DFT results

Y2IrNiAl in Imm2, #44
functional: SevenNet-l3i5 (machine-learned potential)
Voigt–Reuss–Hill shear modulus: 27.13 GPa
VRH-averaged elastic modulus E: 74.66 GPa
Poisson's ratio from the Hill-averaged bulk and shear moduli: 0.376

Fr3RbCu3Ag in Fmmm, #69
functional: DFT-PBEsol
Voigt–Reuss–Hill shear modulus: 6.53 GPa
VRH-averaged elastic modulus E: 16.28 GPa
Γ-point frequency of the computational cell's topmost phonon branch: 81.57 1/cm
Fr3RbAg4–Fr3RbCu4 mixing energy (Pmmm endmembers as reference): 2.449 meV atom⁻¹
Poisson's ratio from the Hill-averaged bulk and shear moduli: 0.248
longitudinal sound speed in the polycrystalline material: 1.815 km/s